First-principles data

When Ca2N2S [C2/c, no. 15] (+1.6% strain applied along the [010] axis) is calculated with r2SCAN (remark: doubtful: the differences between the cells may be largely numerical noise or rounding; without LO-TO splitting), the highest zone-center phonon frequency is 1582 cm⁻¹.

We ran AM05 on NiAuAg2 [R3m, no. 160] (remark: doubtful: it includes the strain energy of another functional's geometry) and found that its formation energy is 0.1 eV per atom.

We ran r2SCAN on Na2ThP2 [P-3m1, no. 164] and found that its lattice constant a is 4.386 Å, its lattice constant c is 7.377 Å, its density is 4.593 g/cm³, its mean distance to the nearest neighbour is 2.860 Å, its shortest distance from P to its first shell of neighbours is 2.837 Å and its longest distance from P to its first shell of neighbours is 3.067 Å.

We ran MACE-MPA-0 (machine-learned potential) on Si2Ge3C [Imm2, no. 44] (biaxially strained by +0.5% in the (001) plane) and found that its volume is 18 Å³ per atom.